Calculated properties

Formula; Space group; System; Functional; Remark; Calculated band gap [eV]
RhIn2; -; (10-10) film, about 13 Å thick, with Mg for the outermost In; HSE12s; -; 0.00
Mg8Pt2Ni; C2/m; (110) surface, 12.8 Å film; SOGGA; -; 0.00
orthorhombic SrLaAgSTe2; Cmcm; (010) surface, slab thickness = 21.6 Å; HISS; -; 2.04
rhombohedral CuO2Br; R-3m; (11-20) surface, slab thickness = 6.3 Å; HISS; doubtful; 0.59